First-principles data

InCuMg4 [C2/c, monoclinic] was studied in r2SCAN, from the Fermi surface, where its average Drude plasma frequency equals 5.45 eV.

Nb3Rh [Pm-3n] was studied in isotropic Eliashberg theory in r2SCAN, where its r2SCAN-based isotropic Migdal–Eliashberg critical temperature corrected for spin-orbit interaction where applicable equals 0.4 K.

The (0001) facet of Mn2Ge [P63/mmc, hexagonal] was studied in r2SCAN meta-GGA, where its surface energy σ equals 1.2 J/m2.

Within perturbation theory (r2SCAN), CsAlSe2O8 [P-3, trigonal] is found to have an electronic dielectric constant supplied to AMSET of 2.6.

Within r2SCAN meta-GGA, Al2Y2LiO5S2 [Immm, orthorhombic] is found to have a density of 4.05 g/cm3, an energy above the convex hull of competing phases of 193 meV/atom, an E_coh of 5.94 eV atom⁻¹ and a D(E_F) of 0.27 per eV per atom.

PuSbTe [P4/nmm, tetragonal] was studied in Meep, on r2SCAN, where its extinction ratio of the wire-grid polariser at a wavelength of 365 nm equals 25.2 dB and its wire-grid transmittance T at λ = 365 nm equals 66 %.

Na2Bi4O7 [P-1] was studied in r2SCAN+rVV10, where its bulk modulus B_0 equals 26 GPa.

BeZnSe2 [I-42d, tetragonal] was studied in derived from AMSET without the carriers' screening of phonons (r2SCAN's bands fitted to HSE06's, with spin-orbit coupling), and from the phonons' Boltzmann equation (r2SCAN), where its p-type zT_max at 900 K with κ_lat extrapolated from 300 K equals 0.226.

InZn2AgTe4 [I-4, tetragonal] (temperature: 300) was studied in r2SCAN meta-GGA, where its phonon thermal conductivity along the c axis at room temperature from r2SCAN Boltzmann transport calculations equals 3.62 W/m-K and its lattice thermal conductivity enhancement on isotopic purification at room temperature (r2SCAN) equals 0.85 %.

The (112) facet of NiZr2Ge2 [C2/m, monoclinic] (no spin) was studied in r2SCAN meta-GGA, where its surface energy σ equals 1.9 J/m2.

Within HSE06, without spin-orbit coupling, KScS2O8 [C2/m, monoclinic] (wavelength: 160, thickness: 2000, diameter: 80, bias: 5, gap: HSE06, bands: semilocal) is found to have a calculated band gap energy E_g of the photodiode material of 6.50 eV.

Within r2SCAN+rVV10, Sb3Se4 [C2/m, monoclinic] is found to have a density of 5.85 g/cm3, an energy above the convex hull of competing phases of 95 meV/atom, an E_coh of 2.92 eV atom⁻¹ and a D(E_F) of 0.19 per eV per atom.

RhSi [Pnma] was studied in phonons alone in r2SCAN, at 300 K, where its electron MFP at room temperature (r²SCAN, incl. SOC correction if any) equals 6.2 nm and its ρ_ph(300 K) from r2SCAN with any SOC correction equals 50.64 μΩ cm.

Within r2SCAN meta-GGA, VFe2Si [Fm-3m, cubic] is found to have a density of 7.10 g/cm3, an energy above the convex hull of competing phases of -20 meV/atom, an E_coh of 5.03 eV atom⁻¹ and a D(E_F) of 0.36 per eV per atom.

The (100) facet of TiSc2O5 [Cmc21, orthorhombic] was studied in r2SCAN meta-GGA, where its surface energy σ equals 1.0 J/m2.

Within G0W0 with spin-orbit coupling, Ca2HgSe3 [Cc] is found to have a calculated E_gap of 2.9 eV.

Within r2SCAN meta-GGA, IrTaTi4 [C2/m, monoclinic] is found to have a highest magnetic moment on any atom of 0.39 μB, a magnetization of 0.00 T, an absolute spin polarisation at the Fermi level of 0.00 % and an energy gain of the FM state over the most stable alternative spin configuration of -7 meV per magnetic atom.

Within r2SCAN meta-GGA, the (210) facet of half-Heusler SnCoTa [F-43m, cubic] (no spin) is found to have a surface energy σ of 2.6 J/m2.

Within r2SCAN meta-GGA, Ho2C2Te [C2/c, monoclinic] is found to have a MFP below which phonons contribute 50% of κ_lat at room temperature (r²SCAN, BTE) of 10.3 nm and a Γ_4ph/Γ_total of heat-carrying phonons at room temperature (r2SCAN, BTE) of 12.0 %.

Cu2Ca5N4 [P4/ncc, tetragonal] was studied in r2SCAN+rVV10, where its magnetic moment equals 0.0 μB per atom.

Within AMSET without the carriers' screening of phonons (r2SCAN's bands fitted to HSE06's, with spin-orbit coupling), ZrBa4O6 [R-3c, rhombohedral] is found to have a POP share of the total hole scattering rate at 900 K (pure crystal) of 99 %, a best-to-worst-axis S²σ ratio at 900 K from AMSET, at the hole concentration that maximises the best-axis S²σ of 3.1, a peak thermoelectric power factor (PF) for holes along the most favorable axis calculated with AMSET at 900 K of 1.6 μW/(cm K²), an AMSET electrical conductivity at 900 K for a hole concentration of 10¹⁹ cm⁻³ of 0.00 S/cm and a hole mobility at p = 10¹⁹ cm⁻³ and 900 K (AMSET) of 0.0 cm2/V·s.

Ga3Sr4Ge [Pmm2, orthorhombic] was studied in anisotropic Eliashberg theory in r2SCAN, where its anisotropic Migdal–Eliashberg critical temperature T_c (r²SCAN, SOC-corrected where applicable) equals 1.2 K.

Within r2SCAN meta-GGA, Ca5Ge3 [I4/mcm] (remark: only rough, in a semimetal) is found to have an intermediate-to-maximum principal plasma frequency ratio of 1.

ordered Hf1.5Ti0.5N [Amm2, orthorhombic] was studied in r2SCAN meta-GGA, where its calculated E_gap equals 0.0 eV.